{"formula": "Ti2WGa2", "sg": "P4/mbm", "xc": "DFT (r2SCAN)", "density of states within about 0.2 eV of the Fermi level [states/eV per atom]": 0.562}
{"formula": "K4HF3", "sg": "Pm-3m", "xc": "DFT-PBEsol", "elastic constant C44 [GPa]": 12.80, "Poisson's ratio (Hill average)": 0.256, "longitudinal speed of sound in a polycrystal [km/s]": 4.653, "transverse speed of sound in a polycrystal [km/s]": 2.665, "elastic Debye temperature [K]": 329.1}